Computed values

formula	case	method	remark	stable charge across the gap of amorphous In3GaZn2O8 [e]
near-interfacial H_i defect in an a-HfO2/a-In3GaZn2O8 stack	within amorphous HfO2, 6.2 Å off interface 2, attached to 1 O in charge state q = +1, to 3 Hf in charge state q = -1	TASK	one site in one model; shallow levels aren't counted	1
V_O–2F complex near the interface of a-Al2O3 on a-In3GaZn2O8	within non-crystalline Al2O3, 0.4 Å from interface no. 1	HSE	one site in one model; shallow levels aren't counted	0.00